DFT results

Cs2Cd2SnTe4 (space group C2/m)
functional: DFT-LDA
E$_{f}$: -0.65 eV atom⁻¹

tetragonal Zr$_{2}$Ge (zirconium germanide) (space group I4/mcm, No. 140)
functional: PET-MAD-S 1.6 (machine-learned potential)
E$_{f}$: -0.80 eV atom⁻¹

rhombohedral Hg$_{4}$Zn$_{3}$Se$_{2}$Te$_{5}$ (space group R3m, No. 160)
functional: HSE06 hybrid DFT
E$_{f}$: -0.43 eV atom⁻¹

orthorhombic intermetallic TiNbRu$_{3}$Ga (space group Amm2, No. 38)
functional: r2SCAN meta-GGA
E$_{f}$: -0.61 eV atom⁻¹

monoclinic HfZrS$_{3}$Te (space group Cm, No. 8)
functional: r2SCAN+SOC
remark: doubtful: it includes the strain energy of another functional's geometry
E$_{f}$: -1.61 eV atom⁻¹

ZrPtO4 (space group I41md)
functional: HSE06 hybrid DFT
E$_{f}$: -1.97 eV atom⁻¹

hexagonal Ti$_{2}$RuMoN$_{4}$ (titanium ruthenium molybdenum nitride) (space group P$\bar{6}$m2, No. 187)
functional: rev-vdW-DF2
remark: doubtful: it includes the strain energy of another functional's geometry
E$_{f}$: -0.92 eV atom⁻¹

tetragonal LiCa$_{2}$AlO$_{4}$ (lithium calcium aluminum oxide) (space group I$\bar{4}$2m, No. 121)
functional: MACE-MPA-0 (machine-learned potential)
remark: doubtful: it relaxed to a cell whose proportions differ from the given one's by over 8%
E$_{f}$: -2.83 eV atom⁻¹